Al2GaPAs2 [P3m1, no. 156] by r2SCAN+rVV10 -> calculated band gap 1.59 eV
WS2 (tungsten disulphide) [P63/mmc, no. 194], +1.2% biaxial strain in the (0001) plane by HSE06 hybrid DFT -> calculated band gap 1.41 eV; vs measured: unstrained WS2 (layer-type, P63/mmc): band gap = 1.35 eV
Hf2SrBaO6 [P4/mmm, no. 123], P4/mmm order with 33% unlike pairs by DFT (PBEsol) -> calculated band gap 3.58 eV
La2O2Te [I4/mmm] by DFT (PBE) -> calculated band gap 2.04 eV
InAl3Hg2Se8 [C2, no. 5] by DFT (PBE) -> calculated band gap 1.36 eV
tetragonal PbTiO3 [P4mm], +2.4% uniaxial strain along [001] by HSE06 hybrid DFT -> calculated band gap 3.29 eV
Mg2AgZn [Fm-3m], at 8 GPa by DFT (PBEsol) -> calculated band gap 0.00 eV
In2GaAlO6 [R3] by HSE06@PBE -> calculated band gap 3.44 eV
TiZrHf2O8 [P2/m, no. 10] by HSE06 hybrid DFT -> calculated band gap 3.90 eV
Li2CdSiTe4 [I-4], +2.25% shear strain between [100] and [001] by HSE06 hybrid DFT -> calculated band gap 2.37 eV
HgTe (mercuric telluride) [P3221, no. 154], +1.5% biaxial strain in the (0001) plane by HSE06 hybrid DFT -> calculated band gap 0.71 eV; vs measured: unstrained HgTe (zincblende, F-43m): band gap = 0.0 eV (298 K, zero-gap, direct)
2H-copper scandium oxide, -3% biaxial strain in the (0001) plane by GW (G0W0 from PBE) -> calculated band gap 3.39 eV; vs measured: unstrained CuScO2 (phase not stated): optical gap = 3.3 eV